Computed values

r2SCAN+rVV10 predicts that indium zinc tin oxide glass (Zn/(In+Zn+Sn) = 0.35, Sn/(In+Zn+Sn) = 0.19) (remark: a learned potential made the glass; this method failed its lab check; its conductivities tend to be low) has an Allen-Feldman thermal conductivity at 600 K of 0.903 W/(m K). r2SCAN+rVV10 predicts that CaO-Al2O3-SiO2-MgO glass (molar ratio 38.3:18.5:36.8:6.5) (remark: a learned potential made the glass; this method failed its lab check; its conductivities tend to be low) has an Allen-Feldman thermal conductivity at 100 K of 0.481 W/(m K), an Allen-Feldman thermal conductivity at 150 K of 0.676 W/(m K), an Allen-Feldman thermal conductivity at 200 K of 0.805 W/(m K), an Allen-Feldman thermal conductivity at 250 K of 0.893 W/(m K), an Allen-Feldman thermal conductivity at 400 K of 1.04 W/(m K) and an Allen-Feldman thermal conductivity at 500 K of 1.08 W/(m K). r2SCAN+rVV10 gives Se0.39Te0.27Si0.22Sb0.12 glass (remark: a learned potential made the glass; this method failed its lab check; its conductivities tend to be low) an Allen-Feldman thermal conductivity at 100 K of 0.111 W/(m K), an Allen-Feldman thermal conductivity at 150 K of 0.117 W/(m K), an Allen-Feldman thermal conductivity at 200 K of 0.120 W/(m K), an Allen-Feldman thermal conductivity at 250 K of 0.122 W/(m K), an Allen-Feldman thermal conductivity at 400 K of 0.125 W/(m K) and an Allen-Feldman thermal conductivity at 500 K of 0.126 W/(m K). r2SCAN+rVV10 gives amorphous Al75Sc25 oxide (remark: a learned potential made the glass; this method failed its lab check; its conductivities tend to be low) an Allen-Feldman thermal conductivity at 600 K of 1.76 W/(m K). r2SCAN+rVV10 gives Te0.43Ge0.26Se0.24Ag0.07 glass (remark: a learned potential made the glass; this method failed its lab check; its conductivities tend to be low) an Allen-Feldman thermal conductivity at 600 K of 0.147 W/(m K). r2SCAN+rVV10 predicts that Te0.59As0.41 glass (remark: a learned potential made the glass; this method failed its lab check; its conductivities tend to be low) has an Allen-Feldman thermal conductivity at 100 K of 0.122 W/(m K), an Allen-Feldman thermal conductivity at 150 K of 0.126 W/(m K), an Allen-Feldman thermal conductivity at 200 K of 0.128 W/(m K), an Allen-Feldman thermal conductivity at 250 K of 0.129 W/(m K), an Allen-Feldman thermal conductivity at 400 K of 0.129 W/(m K) and an Allen-Feldman thermal conductivity at 500 K of 0.130 W/(m K). r2SCAN+rVV10 predicts that Ge0.34Sb0.34Te0.32 glass (remark: a learned potential made the glass; this method failed its lab check; its conductivities tend to be low) has an Allen-Feldman thermal conductivity at 100 K of 0.151 W/(m K), an Allen-Feldman thermal conductivity at 150 K of 0.157 W/(m K), an Allen-Feldman thermal conductivity at 200 K of 0.160 W/(m K), an Allen-Feldman thermal conductivity at 250 K of 0.161 W/(m K), an Allen-Feldman thermal conductivity at 400 K of 0.162 W/(m K) and an Allen-Feldman thermal conductivity at 500 K of 0.163 W/(m K). r2SCAN+rVV10 gives Si0.37As0.33Se0.3 glass (remark: a learned potential made the glass; this method failed its lab check; its conductivities tend to be low) an Allen-Feldman thermal conductivity at 100 K of 0.162 W/(m K), an Allen-Feldman thermal conductivity at 150 K of 0.179 W/(m K), an Allen-Feldman thermal conductivity at 200 K of 0.187 W/(m K), an Allen-Feldman thermal conductivity at 250 K of 0.192 W/(m K), an Allen-Feldman thermal conductivity at 400 K of 0.199 W/(m K) and an Allen-Feldman thermal conductivity at 500 K of 0.200 W/(m K). r2SCAN+rVV10 gives amorphous Sb39Ge28Se33 (remark: a learned potential made the glass; this method failed its lab check; its conductivities tend to be low) an Allen-Feldman thermal conductivity at 100 K of 0.162 W/(m K), an Allen-Feldman thermal conductivity at 150 K of 0.170 W/(m K), an Allen-Feldman thermal conductivity at 200 K of 0.174 W/(m K), an Allen-Feldman thermal conductivity at 250 K of 0.175 W/(m K), an Allen-Feldman thermal conductivity at 400 K of 0.177 W/(m K) and an Allen-Feldman thermal conductivity at 500 K of 0.178 W/(m K). r2SCAN+rVV10 gives B0.7P0.3O1.8 glass (remark: a learned potential made the glass; this method failed its lab check; its conductivities tend to be low) an Allen-Feldman thermal conductivity at 100 K of 0.340 W/(m K), an Allen-Feldman thermal conductivity at 150 K of 0.476 W/(m K), an Allen-Feldman thermal conductivity at 200 K of 0.584 W/(m K), an Allen-Feldman thermal conductivity at 250 K of 0.671 W/(m K), an Allen-Feldman thermal conductivity at 400 K of 0.853 W/(m K) and an Allen-Feldman thermal conductivity at 500 K of 0.931 W/(m K). r2SCAN+rVV10 gives Hf0.53Al0.39Ti0.08O1.8 glass (remark: a learned potential made the glass; this method failed its lab check; its conductivities tend to be low) an Allen-Feldman thermal conductivity at 100 K of 0.375 W/(m K), an Allen-Feldman thermal conductivity at 150 K of 0.557 W/(m K), an Allen-Feldman thermal conductivity at 200 K of 0.704 W/(m K), an Allen-Feldman thermal conductivity at 250 K of 0.817 W/(m K), an Allen-Feldman thermal conductivity at 400 K of 1.01 W/(m K) and an Allen-Feldman thermal conductivity at 500 K of 1.07 W/(m K). r2SCAN+rVV10 predicts that Ta0.58Y0.34Zr0.08O2.12 glass (remark: a learned potential made the glass; this method failed its lab check; its conductivities tend to be low) has an Allen-Feldman thermal conductivity at 100 K of 0.391 W/(m K), an Allen-Feldman thermal conductivity at 150 K of 0.534 W/(m K), an Allen-Feldman thermal conductivity at 200 K of 0.638 W/(m K), an Allen-Feldman thermal conductivity at 250 K of 0.714 W/(m K), an Allen-Feldman thermal conductivity at 400 K of 0.838 W/(m K) and an Allen-Feldman thermal conductivity at 500 K of 0.878 W/(m K). r2SCAN+rVV10 gives amorphous Zr59Y21Ti20 oxide (remark: a learned potential made the glass; this method failed its lab check; its conductivities tend to be low) an Allen-Feldman thermal conductivity at 100 K of 0.497 W/(m K), an Allen-Feldman thermal conductivity at 150 K of 0.712 W/(m K), an Allen-Feldman thermal conductivity at 200 K of 0.865 W/(m K), an Allen-Feldman thermal conductivity at 250 K of 0.971 W/(m K), an Allen-Feldman thermal conductivity at 400 K of 1.14 W/(m K) and an Allen-Feldman thermal conductivity at 500 K of 1.19 W/(m K). r2SCAN+rVV10 gives amorphous GeS2 (remark: a learned potential made the glass; this method failed its lab check; its conductivities tend to be low) an Allen-Feldman thermal conductivity at 100 K of 0.172 W/(m K), an Allen-Feldman thermal conductivity at 150 K of 0.197 W/(m K), an Allen-Feldman thermal conductivity at 200 K of 0.211 W/(m K), an Allen-Feldman thermal conductivity at 250 K of 0.219 W/(m K), an Allen-Feldman thermal conductivity at 400 K of 0.231 W/(m K) and an Allen-Feldman thermal conductivity at 500 K of 0.234 W/(m K). r2SCAN+rVV10 gives Te0.55Sb0.34In0.11 glass (remark: a learned potential made the glass; this method failed its lab check; its conductivities tend to be low) an Allen-Feldman thermal conductivity at 600 K of 0.160 W/(m K). r2SCAN+rVV10 gives aluminum magnesium silicon zirconium oxynitride glass (Al0.3Mg0.28Si0.27Zr0.15O0.628N0.628) (remark: a learned potential made the glass; this method failed its lab check; its conductivities tend to be low) an Allen-Feldman thermal conductivity at 600 K of 1.37 W/(m K). r2SCAN+rVV10 predicts that Si0.65Al0.13Y0.13B0.09O1.82 glass (remark: a learned potential made the glass; this method failed its lab check; its conductivities tend to be low) has an Allen-Feldman thermal conductivity at 100 K of 0.418 W/(m K), an Allen-Feldman thermal conductivity at 150 K of 0.572 W/(m K), an Allen-Feldman thermal conductivity at 200 K of 0.679 W/(m K), an Allen-Feldman thermal conductivity at 250 K of 0.756 W/(m K), an Allen-Feldman thermal conductivity at 400 K of 0.895 W/(m K) and an Allen-Feldman thermal conductivity at 500 K of 0.946 W/(m K). r2SCAN+rVV10 predicts that amorphous C56Si44 at 2.537 g/cm³ (remark: a learned potential made the glass; the glass is under strong stress; this method failed its lab check; its conductivities tend to be low) has an Allen-Feldman thermal conductivity at 600 K of 1.42 W/(m K). r2SCAN+rVV10 gives Al0.95Sr0.05Ox glass (remark: a learned potential made the glass; this method failed its lab check; its conductivities tend to be low) an Allen-Feldman thermal conductivity at 600 K of 1.83 W/(m K). r2SCAN+rVV10 predicts that amorphous Sb19Si12Se41Te28 (remark: a learned potential made the glass; this method failed its lab check; its conductivities tend to be low) has an Allen-Feldman thermal conductivity at 600 K of 0.132 W/(m K). r2SCAN+rVV10 gives Al0.55B0.45Ox glass (remark: a learned potential made the glass; this method failed its lab check; its conductivities tend to be low) an Allen-Feldman thermal conductivity at 100 K of 0.441 W/(m K), an Allen-Feldman thermal conductivity at 150 K of 0.655 W/(m K), an Allen-Feldman thermal conductivity at 200 K of 0.815 W/(m K), an Allen-Feldman thermal conductivity at 250 K of 0.933 W/(m K), an Allen-Feldman thermal conductivity at 400 K of 1.14 W/(m K) and an Allen-Feldman thermal conductivity at 500 K of 1.21 W/(m K). r2SCAN+rVV10 gives Te0.57Ge0.23Sn0.14Si0.06 glass (remark: a learned potential made the glass; this method failed its lab check; its conductivities tend to be low) an Allen-Feldman thermal conductivity at 600 K of 0.149 W/(m K). r2SCAN+rVV10 predicts that S0.5Ge0.31Se0.19 glass (remark: a learned potential made the glass; this method failed its lab check; its conductivities tend to be low) has an Allen-Feldman thermal conductivity at 600 K of 0.189 W/(m K). r2SCAN+rVV10 predicts that Ti0.53Nb0.37La0.1O2.13 glass (remark: a learned potential made the glass; this method failed its lab check; its conductivities tend to be low) has an Allen-Feldman thermal conductivity at 600 K of 1.08 W/(m K).